Calculated properties

With r²SCAN, we obtain for Na substituting for Mg in Mg2PN3 (Cmc21) (1 in 16) a lattice parameter a of 9.772 Å, a cell length b of 5.686 Å, a cell length c of 4.704 Å, an average distance from the dopant site to its 4 nearest neighbors of 2.275 Å and a relative variation of the volume per atom of 1.004 %.
With HSE12, we obtain for the (010) surface of LiAg3Ru2O6 (C2/m) (13.3 Å film) a net spin moment of 0.27 μB/atom.
With PET-MAD-S 1.6 (machine-learned potential), we obtain for a neutral Nb vacancy (VNb) (site 3 of 3) in Nb₇Pt (R3̄m, No. 166) (32-atom cell, Pt-rich) a formation enthalpy of 2.69 eV.
With vdW-DF2, we obtain for Au₆SiSr (101̄0) (R3̄m, No. 166) (7.7 Å film) a mean density of states in a window of roughly ±0.2 eV centred on E_F of 0.292 states/eV per atom.
Calculations on Hg₂O₄W (C2/c, No. 15) with GGA-PBEsol yield a theoretical largest spacing between adjacent energy levels near the Fermi level of 1.776 eV and a theoretical highest occupied to lowest unoccupied eigenvalue gap of 1.776 eV.
Calculations on Pb substituting for Ga (PbGa) in Ga₄LaY₃ (P4/mmm, No. 123) (1 in 16) with MS-PBEl yield a mean density of states in a window of roughly ±0.4 eV centred on E_F of 0.519 states/eV per atom.
Calculations on a neutral C vacancy (VC) in BiC₂SnY₄ (P6̄m2, No. 187) (32-atom cell, from the pure elements) with r²SCAN yield a formation enthalpy of 1.82 eV.
Calculations on a neutral Ga-on-Al antisite defect (GaAl) (site 4 of 4) in Al₅Ga₂InN₈ (Pmm2, No. 25) (32-atom cell) with AM05 yield a theoretical largest spacing between adjacent energy levels near the Fermi level of 1.750 eV and a theoretical highest occupied to lowest unoccupied eigenvalue gap of 1.750 eV.
With r²SCAN, we obtain for Ba substituting for Cs in Cs2AgF5 (P4/mmm) (25% Ba) a cell length c of 4.304 Å, an average distance from the dopant site to its 10 nearest neighbors of 2.868 Å and a relative variation of the volume per atom of -3.908 %.
Calculations on a (100) film of Al₈Mo₂Nb (about 14 Å thick (on the ordered crystal's own axes), with Co for the outermost Al) with r²SCAN (remark: doubtful: the cell isn't fully relaxed) yield a mean density of states in a window of roughly ±0.2 eV centred on E_F of 0.369 states/eV per atom, a near-E_F spin polarization of -1.36 % and a largest on-site spin moment of 1.842 Bohr magnetons.
With GGA-PBEsol, we obtain for BaPt₂Sb₂ (110) (C2/m, No. 12) (9.5 Å film) a mean density of states in a window of roughly ±0.2 eV centred on E_F of 0.527 states/eV per atom.
Calculations on Au₃Sb₂ (P2₁/c, No. 14) with v2-sregTM yield a mean density of states in a window of roughly ±0.4 eV centred on E_F of 0.358 states/eV per atom.
Experimentally, Ga0.6In0.4P (alloy, F-43m) has a band gap of 1.85 eV (approximate, 30-35 nm film made by In ion implantation into GaP(111) and annealing). Calculations on a neutral In vacancy (VIn) in Ga₃In₂P₅ (I4̄m2, No. 119) (30-atom cell) with DFT-LDA yield a theoretical largest spacing between adjacent energy levels near the Fermi level of 0.776 eV and a theoretical highest occupied to lowest unoccupied eigenvalue gap of 0.000 eV.
With r2SCAN+rVV10, we obtain for the neutral In self-interstitial (Inᵢ) in Cl₆CsInK₂ (R3, No. 146) (40-atom cell) a total spin magnetic moment of the cell of 1 Bohr magnetons and a largest on-site spin moment of 0.361 Bohr magnetons.
Calculations on Li2SrAg2P2 (R-3m) with PET-MAD-S 1.6 (machine-learned potential) yield a lowest zone-center optical phonon frequency (negative if imaginary) of 67.52 cm^-1.
With HISS+SOC, we obtain for CHf₂N₄ (101̄1) (P3̄m1, No. 164) (8.5 Å film) a theoretical bandgap energy of 4.49 eV.
Calculations on Pb₅SSeTe₃ (Imm2, No. 44) with GGA-PBEsol (remark: doubtful: the cell and its end members may not have kept one structure) yield a ΔE_mix vs. Immm Pb₅SSe₄ and Immm Pb₅STe₄ of 12.59 meV atom⁻¹.
With GGA-PBEsol, we obtain for a (0001) film of Ti4Al3 (about 11 Å thick) a lattice parameter a of 7.582 Å, a ⟨d_NN⟩ of 2.713 Å and a thickness between the outermost atoms of 9.053 Å.
Calculations on Co₂InNi₂Sb₂Sn (Pmm2, No. 25) with HISS yield a theoretical bandgap energy of 0.00 eV.
Calculations on a neutral Sn-on-Si antisite in Y3Rh9Sn3Si2 (P-62m) (34-atom cell) with mTASK yield a mean density of states in a window of roughly ±0.4 eV centred on E_F of 0.247 states/eV per atom.
In experiments on bulk ZnTa2O6 (Pbcn), the band gap is 4.36 eV. Calculations on the (100) surface of ZnTa2O6 (P42/mnm) (7.1 Å film) with HSE yield a theoretical bandgap energy of 4.83 eV.
With GGA-PBEsol, we obtain for Cu₂H₄KRb (F4̄3m, No. 216) (remark: doubtful: the cell's symmetry or starting geometry may have kept it from a lower structure) a static dielectric constant κ of 12.0.
With GGA-PBEsol, we obtain for Pt₂SrZr (110) (P4/mmm, No. 123) (12.0 Å film) a vacuum work function of 3.04 eV.
Calculations on a neutral Se vacancy (VSe) (site 2 of 3) in S₅Se₃Zn₈ (R3m, No. 160) (48-atom cell) with r²SCAN yield a mean outward relaxation of the nearest neighbours around the defect of -0.363 Å and a largest host-atom relaxation distance of 0.668 Å.